First-principles data

formula	symmetry	functional	E<sub>f</sub> [eV/atom]
Cd<sub>3</sub>Be<sub>2</sub>Se<sub>4</sub>Te	R3m, No. 160	BEEF-vdW	-0.5
intermetallic Mn<sub>2</sub>CuGa	P4/mmm, No. 123	DFT (LDA)	0.1
intermetallic AuNiGa<sub>2</sub>	P3m1, No. 156	DFT (PBEsol)	-0.1
Li3BiS4	I4/mmm	DFT (PBEsol)	-0.7